First-principles data

The reaction Nb-O + CH3OH → Nb-OCH3 + H-O of one molecule with one Nb-O bond in Nb2O5 in non-crystalline form (transition structure for attack on a 3.39 Å bond picked for a low-energy TS, target Nb 5-fold coordinated by O, leaving O 2-fold by Nb at 113° and 134° to the bond) was studied in r2SCAN+rVV10 (remark: a learned potential made the glass; other bonds change too; the attacked bond doesn't fully break), where its distance from the attacked Nb to the leaving O equals 3.37 Å, its distance from the attacked Nb to the molecule's O equals 2.06 Å, its distance from the molecule's O to the transferred H equals 1.30 Å and its distance from the leaving O to the transferred H equals 1.12 Å.